Simulation summary

## AlTaNbW$_5$ (Pm, No. 6)
LAK results
remark: doubtful: it includes the strain energy of another functional's geometry
mixing enthalpy with respect to Pm AlTa$_2$W$_5$ and Pm AlNb$_2$W$_5$: -0.316 meV per atom